{"compound": "WMoO6", "space_group": "Amm2", "method": "r2SCAN", "distance to the next valence band [eV]": 0.01}
{"compound": "FrPd2Cl8", "space_group": "#10", "method": "r²SCAN+rVV10", "unscreened plasma energy of free electrons [eV]": 2.57, "least unscreened plasma energy over polarisations [eV]": 0.09, "lowest plasmon [eV]": 3.45, "width of clear window above plasmon [eV]": 4.52, "sunlight absorbed by an opaque piece [%]": 64, "daylight through a 10 nm film [%]": 56}
{"compound": "RaSrMgWO6", "space_group": "#216", "method": "r2SCAN", "field gradient Vzz (Ra) [×10²¹ V/m²]": 0.00, "field gradient Vzz (Sr) [×10²¹ V/m²]": 0.00, "field gradient Vzz (Mg) [×10²¹ V/m²]": 0.00, "field gradient Vzz (W) [×10²¹ V/m²]": 0.00, "field gradient Vzz (O) [×10²¹ V/m²]": -1.47, "field gradient's asymmetry (O)": 0.88}
{"compound": "C9H12N2O5", "space_group": "#5", "method": "r²SCAN+rVV10", "mean Bader basin volume (C) [Å³]": 7.4, "mean Bader basin volume (H) [Å³]": 4.6, "mean Bader basin volume (O) [Å³]": 17.0, "mean Bader basin volume (N) [Å³]": 13.6}